With SevenNet-l3i5 (machine-learned potential), we obtain for AlHf₂N [Immm, orthorhombic] a bulk modulus of 123 GPa.